formula; space group; system; method; result
Cu5InPt6; P2/m, monoclinic; -; DFT (r2SCAN); "ε2 at 3 eV excluding the intraband (Drude) term 13; ε2 at 5 eV excluding the intraband (Drude) term 5.3"
BaCuMg2; Cmcm, orthorhombic; -; DFT (r2SCAN); electronic density of states at the Fermi level N(EF) 0.59 per eV per atom
AuC2Nb4Sb; P-6m2, hexagonal; -; DFT (r2SCAN); "unscreened Drude plasma energy 2.93 eV; lowest bare plasma energy over all polarisations 2.07 eV; lowest plasmon energy ħω_pl 18.87 eV; plasmonic FOM (−Re ε/Im ε) at 633 nm 0.06; fraction of incident sunlight absorbed by an opaque specimen 40 %; visible light transmittance of a 10 nm film 22 %"
CoFeGdSi2; I-4m2, tetragonal; Gd-155 Moessbauer spectrometry; DFT (r2SCAN); "isomer shift δ at the Gd site referred to a source embedded in SmPd3 0.47 mm/s; eQV_zz(Gd) -4.06 mm/s; zz component of the Gd electric-field-gradient tensor in its principal axis system -9.22 ×10²¹ V/m²; asymmetry parameter η of the Gd EFG tensor 0.00"
KInSb; C2/m; -; r2SCAN+rVV10 shifted to the HSE06 gap; "computed absorption onset energy minus bandgap 0.29 eV; photon energy hν at the 10 per micron onset of direct absorption 1.64 eV; linear absorption coefficient (direct transitions, 589 nm) 14 per μm; photovoltaic efficiency limit of a 0.5 μm film from direct optical transitions 14.9 %"
Ag3ThBr8; R-3m; -; r2SCAN+rVV10; "closest Ag–Br contact distance 2.69 Å; closest Th–Br contact distance 2.85 Å"
Co5Zn2GeB2; P4/mbm; -; DFT (r2SCAN); resistivity × MFP, worst axis 38.6 ×10⁻¹⁶ Ω m²
Br8K2NaPa; P2/m, monoclinic; -; r2SCAN+rVV10; "energy above hull (E_hull) 81 meV/atom; cohesive energy per atom 3.49 eV/atom; density ρ 3.59 g/cm^3; formation energy with SOC -1.687 eV/atom"
H2Se3Th2; Immm, orthorhombic; -; r2SCAN + SOC; "energy separation of the spin-split valence bands 0.00 meV; VB spin-splitting coefficient α 0.00 eV Å; energy separation of the spin-split conduction bands 0.00 meV; CB spin-splitting coefficient α 0.00 eV Å"
AgMg2GaSe4; I-42m; -; r2SCAN+rVV10; energy spacing of the two uppermost valence bands 0.03 eV
RbCrSe2; R3m; -; DFT (r2SCAN); formation energy -1.09 eV/atom
GeH2Rb; C2, monoclinic; -; DFT (r2SCAN); r²SCAN bandgap excluding SOC 2.36 eV
Fe2Pd8Zn; C2/m, monoclinic; -; DFT (r2SCAN); "elastic stiffness constant C11 268 GPa; elastic stiffness constant C12 151 GPa; elastic stiffness constant C13 114 GPa; elastic stiffness constant C22 210 GPa; elastic stiffness constant C23 151 GPa; elastic stiffness constant C33 252 GPa"
EuGe4In2Ir4; I-42m, tetragonal; -; DFT (r2SCAN); formation energy -0.56 eV/atom
P2Pd3Y; C2/m, monoclinic; -; DFT (r2SCAN); "plasma energy 2.22 eV; root-mean-square Fermi velocity 3.03 ×10⁵ m/s; figure of merit ρ0λ 33.5 ×10⁻¹⁶ Ω m²; plasma frequency along the direction where it is lowest 1.79 eV; largest principal value of ωp 2.55 eV; electrical resistivity times electron mean free path (ρ·λ) for transport along the best axis 28.0 ×10⁻¹⁶ Ω m²"
B7NiTa3; Cmcm, orthorhombic; -; DFT (r2SCAN); "plasma energy 3.92 eV; root-mean-square Fermi velocity 4.25 ×10⁵ m/s; figure of merit ρ0λ 14.3 ×10⁻¹⁶ Ω m²; plasma frequency along the direction where it is lowest 3.63 eV; largest principal value of ωp 4.17 eV; electrical resistivity times electron mean free path (ρ·λ) for transport along the best axis 12.6 ×10⁻¹⁶ Ω m²"
CsIn2Br4; C2; -; r2SCAN+rVV10; "zz component of the Cs electric-field-gradient tensor in its principal axis system 2.66 ×10²¹ V/m²; asymmetry parameter η of the Cs EFG tensor 0.53; magnitude of CQ(Cs) 0.220 MHz; highest NQR transition frequency for Cs 0.046 MHz"
Ca2GeIn; P21/m, monoclinic; -; DFT (r2SCAN); "shear modulus G 29.4 GPa; elastic modulus 71.8 GPa; transverse contraction ratio 0.22; density ρ 3.98 g/cm^3; bulk modulus 42.3 GPa; A^U 0.44"
BiHg2K2; Immm, orthorhombic; -; r2SCAN+rVV10; "zz component of the K electric-field-gradient tensor in its principal axis system 0.44 ×10²¹ V/m²; asymmetry parameter η of the K EFG tensor 0.25; magnitude of CQ(K) 0.646 MHz; highest NQR transition frequency for K 0.326 MHz; zz component of the Bi electric-field-gradient tensor in its principal axis system -46.4 ×10²¹ V/m²; asymmetry parameter η of the Bi EFG tensor 0.30"
GdLiS2; R-3m, rhombohedral; -; hybrid DFT (HSE06); computed lowest direct bandgap 2.83 eV
Sr4GaAl; P4/mmm; -; DFT (r2SCAN); "plasma energy 3.22 eV; root-mean-square Fermi velocity 5.82 ×10⁵ m/s; figure of merit ρ0λ 29.9 ×10⁻¹⁶ Ω m²; plasma frequency along the direction where it is lowest 1.66 eV; largest principal value of ωp 3.77 eV; electrical resistivity times electron mean free path (ρ·λ) for transport along the best axis 22.7 ×10⁻¹⁶ Ω m²"
Rb2TlGe2Cl7; C2/m; -; hybrid DFT (HSE06); computed bandgap energy 2.23 eV
Au2La2Rh; C2/m, monoclinic; -; DFT (r2SCAN); elastic stiffness constant C46 -7.7 GPa
AlNi2Zr2; P4/mbm, tetragonal; -; DFT (r2SCAN); "average partial charge on zirconium by Bader partitioning 1.47 e; average partial charge on nickel by Bader partitioning -1.52 e; average partial charge on aluminum by Bader partitioning 0.10 e"